Calculations on a boron-on-carbon substitution (B(C)) (next to 6 Ti) in Ti2WZr2C5 (R-3m) (1 in 20) with DFT (r2SCAN) yield an a of 3.177 Å, a cell length c of 38.94 Å, an avg. dopant–NN distance (6 neighbors) of 2.242 Å and a per-atom volume change ΔV/V_0 of 0.571 %.
Calculations on Pt4Pd4Co (Cm) with DFT-PBEsol yield an electronic density of states near the Fermi level (within about 0.4 eV) of 1.349 states/eV per atom, a DOS spin polarization near E_F of -29.26 % and a maximum site-projected spin moment of 2.121 μB.